First-principles data

Task: estimate the DFT-r2SCAN result for sp²-bonded amorphous BN with a single Ir interstitial (q = 0, average of the lowest-energy sites of the cells) (remark: the glass is a bond-switching model; the guest binds to a flaw of the glass in some cells).
Answer: net atomic charge of Ir from Bader analysis 0.04 e and total spin magnetic moment 1 μB

Task: estimate the DFT-r2SCAN result for iridium interstitial in amorphous AlN (q = +2, average of the lowest-energy sites of the cells) (remark: a learned potential made the glass; charge or spin leaves the guest in some cells).
Answer: net atomic charge of Ir from Bader analysis -0.07 e and total spin magnetic moment 1 μB

Q: What does DFT-r2SCAN give for iridium in an interstitial position (Irᵢ) in titanium disilicide (Cmcm, no. 63)?
A: The q_Bader(Ir) is -3.60 e, the Ir magnetic moment is 0 μB, the relaxation volume is 26.8 Å3, the closest Ir-Si contact is 2.22 angstrom and the closest Ir-Ti contact is 2.80 angstrom.

Task: estimate the DFT-r2SCAN result for an interstitial Ir atom in amorphous SiOC with 9% C and no H (q = +2, average of the lowest-energy sites of the cells) (remark: the glass is a bond-switching model).
Answer: net atomic charge of Ir from Bader analysis -0.40 e and total spin magnetic moment 1 μB

Task: estimate the DFT-r2SCAN result for vacancy-mediated iridium diffusion in OsAl (Pm3̄m, no. 221) (Al-site substitutional–vacancy pair, vacancy also on the Al site) (remark: in the lowest pair an atom of Os has filled the Al vacancy and left its own site empty).
Answer: Bader charge on Ir in the most stable configuration -0.50 e, magnetic moment of Ir in the lowest-energy state 0 μB, ground-state relaxation volume -0.5 Å3, shortest Ir-Os distance in the lowest-energy state 2.57 angstrom and shortest Ir-Al distance in the lowest-energy state 2.81 angstrom

Q: What does DFT-r2SCAN give for vacancy-mediated iridium diffusion in tungsten (Pm3̄n, no. 223) (W-site substitutional–vacancy pair, vacancy also on the W site)?
A: The Bader charge on Ir in the most stable configuration is -1.55 e, the magnetic moment of Ir in the lowest-energy state is 0 μB, the ground-state relaxation volume is -8.9 Å3 and the shortest Ir-W distance in the lowest-energy state is 2.76 angstrom.